First-principles data

* PdSi–Ga<sub>2</sub>AsSb(001) interface: r2SCAN interfacial energy σ 0.58 J m-2
* NdTe(100)/Si<sub>2</sub>N<sub>2</sub>O(110) interface: r²SCAN+rVV10 minimum distance across the interface d<sub>min</sub> 2.27 Å, potential step due to the interface dipole -1.52 eV
* Be5Au on ZnO(0001): r2SCAN interfacial energy σ -3.75 J m-2
* ZrSeS/PtSe<sub>2</sub> heterobilayer: r²SCAN+rVV10 with HSE06 band edges conduction-band edge of ZrSeS above that of PtSe<sub>2</sub> -0.704 eV
* Cr3Si on InAlAs2(110): r2SCAN interfacial energy σ 2.31 J m-2
* stack of two HfZrS<sub>6</sub> monolayers: r²SCAN+rVV10 (remark: this method failed a lab check: work of separation) W<sub>sep</sub> 0.325 J m-2
* copper zinc germanium sulfide (001)/4H silicon carbide (11-20): r²SCAN+rVV10 with HSE06 band edges valence-band edge of Cu<sub>2</sub>ZnGeS<sub>4</sub> above that of SiC 0.21 eV, conduction-band edge of Cu<sub>2</sub>ZnGeS<sub>4</sub> above that of SiC -1.27 eV
* P4/nmm LaOCl(001) on Fm-3m Au(100): r²SCAN+rVV10 (remark: an idealized interface; this method failed its lab check) inverse interfacial capacitance density including ionic relaxation 2.1 m²/F, added EOT (electronic + ionic response) 0.7 Å
* HoHg(111)/Ti<sub>2</sub>InN(0001) interface: r²SCAN+rVV10 ideal work of separation 2.98 J m-2, minimum distance across the interface d<sub>min</sub> 2.83 Å, Φ(HoHg) − Φ(Ti<sub>2</sub>InN) -1.10 eV
* P21/c MoO2(010) on R-3m B6O(0001): r²SCAN+rVV10 (remark: this method failed a lab check: work of separation) ideal work of separation 4.19 J m-2
* Cmcm BaPd(010) on I4/mmm Bi2O2Se(101): r²SCAN+rVV10 (remark: this method failed a lab check: work of separation) ideal work of separation 1.23 J m-2
* V<sub>2</sub>AlC(0001)/InF<sub>3</sub>(0001) stack: r²SCAN+rVV10 with HSE06 band edges (remark: this method failed a lab check: a barrier's change between two metals on one substrate) electron injection barrier 0.12 eV, hole injection barrier 6.32 eV
* AlGaAs<sub>2</sub>(001) [zincblende (100)] on a GaAs(100) substrate, fit 2: r²SCAN+rVV10 with HSE06 band edges (remark: not checked against measurements) valence-band edge of AlGaAs<sub>2</sub> above that of GaAs -0.27 eV, conduction-band edge of AlGaAs<sub>2</sub> above that of GaAs 0.17 eV [measured: the interface of GaAs with Al0.5Ga0.5As: valence band offset = 0.21 eV (in size, optical)]
* MoSSe/W<sub>0.75</sub>Mo<sub>0.25</sub>Te<sub>2</sub> heterobilayer: r²SCAN+rVV10 with HSE06 band edges conduction-band edge of MoSSe above that of W0.75Mo0.25Te2 -0.009 eV
* interfacial indium impurity on silicon lattice sites, epitaxial NiSi<sub>2</sub>(111) on Si(111), type A, at a coverage of 0.49 × 10¹⁴ atoms cm⁻²: r2SCAN (remark: an idealized interface; this method failed its lab check) segregation energy from bulk Si -0.82 eV, segregation energy E<sub>seg</sub> from the NiSi<sub>2</sub> interior 0.02 eV, change in n-type Schottky barrier height (doped − undoped) 0.01 eV
* Ag0.5Na0.5NbO3/KNb0.25Ta0.75O3 heterostructure on Ag0.5Na0.5NbO3(001): a dielectric-dependent hybrid + spin-orbit coupling (remark: this method failed a lab check: barrier for electrons) conduction-band edge of KNb0.25Ta0.75O3 above that of Ag0.5Na0.5NbO3 0.189 eV
* InGaAs<sub>2</sub>(001) [zincblende (100)] on a CuBr(100) substrate, fit 2: r²SCAN+rVV10 with HSE06 band edges (remark: not checked against measurements) valence-band edge of InGaAs<sub>2</sub> above that of CuBr 0.29 eV, conduction-band edge of InGaAs<sub>2</sub> above that of CuBr -1.33 eV
* Ru(10-11)/ZnO(10-10) stack: r²SCAN+rVV10 with HSE06 band edges (remark: this method failed a lab check: a barrier's change between two metals on one substrate) electron injection barrier 0.13 eV, hole injection barrier 2.39 eV [measured: Ru on ZnO: Schottky barrier for electrons = 0.92 eV ((0001) face, organic clean, air exposed; ideality factor 1.0, I-V)]
* diamond-structured C(110)–Os(0001) interface: r²SCAN+rVV10 with HSE06 band edges electron injection barrier 4.09 eV
* NiSi(001)/ZnPtF<sub>6</sub>(01-12) interface: r²SCAN+rVV10 minimum distance across the interface d<sub>min</sub> 1.59 Å, potential step due to the interface dipole -2.38 eV
* P21/c LaTaO4(001) on Fm-3m MnS(100): r²SCAN+rVV10 ideal work of separation 0.85 J m-2, minimum distance across the interface d<sub>min</sub> 2.05 Å, potential step due to the interface dipole -1.56 eV
* zinc-blende BN(110) on a ThSe<sub>2</sub>(100) substrate: r²SCAN+rVV10 with HSE06 band edges valence-band edge of BN above that of ThSe<sub>2</sub> -1.25 eV, conduction-band edge of BN above that of ThSe<sub>2</sub> 3.49 eV
* As in place of Si at the interface of NiSi(001) on Si(001), 0.56×10¹⁴ per cm²: r2SCAN (remark: an idealized interface; this method failed its lab check) change in n-type Schottky barrier height (doped − undoped) -0.06 eV
* layered boron nitride-structured BN(0001)–Al<sub>3</sub>Sc(111) interface: r²SCAN+rVV10 interfacial distance 3.75 Å